DFT results

We ran PBEsol on Fe [Im-3m, No. 229] and found that its atomic magnetic moment of Fe is 2.10 μB.